Within r2SCAN, tetragonal Ti2TaMo3 (space group P4mm) is found to have a lattice parameter a of 3.172 Å, a unit-cell edge length c of 9.656 Å, a density of 9.647 g/cm³, a mean nearest-neighbour distance of 2.711 Å and a shortest interatomic distance of 2.671 Å.

Within r2SCAN, a (001)-cut slab of MoCo2 (about 8 Å thick ({0001} on the underlying hexagonal axes), with Ni for the outermost Co) (remark: doubtful) is found to have a work function φ of 4.8 eV.

A Na(Sr) center in monoclinic Sr2VPO7 (space group Cm) (1 in 6) was studied in PBEsol, where its net μ_spin per cell equals 1 μB and its largest local magnetic moment (spin contribution) equals 0.121 μB.

Within HSE06, a (100) slab of tetragonal Li2BaGeO4 (space group I-42m) (8.1 Å film) is found to have an electron affinity of 2.5 eV.